First-principles data

## rhombohedral ordered AlP0.2Sb0.8 (R3m), under biaxial strain of +1.5% in the (0001) plane
HSE results
strain normal to the (0001) plane: -0.753 %